Calculated properties

bare Ir(111), surface Ir atom (bonded to 9 Ir, and to Cr of the adsorbate; level with the adsorbate-free surface's top heavy atom; one of 2 alike) beside reacted Cr(CO)6 (split into C4CrO4 (on Ir) and 2 × CO (on Ir)), coverage 0.98 per nm² / RPBE ΔSCF on r2SCAN+rVV10 geometries (remark: its lab check passed, but had no case like this; other products may be lower) / core-level Ir 4f7/2 binding energy (from the Fermi level, calibrated to one measured line): 60.39 eV / core-level Ir 4f7/2 binding-energy shift (relative to the substrate's own line): -0.42 eV